First-principles data

[r²SCAN+rVV10] 180°-twisted (antiparallel) MgCl₂ bilayer whose stacking slides from AbC AcB to AbC BaC, site order: bottom to top, uppercase = anion (remark: not checked against measurements): monolayer 2D elastic constant C11 = 45.1 N/m, monolayer 2D elastic constant C12 = 10.5 N/m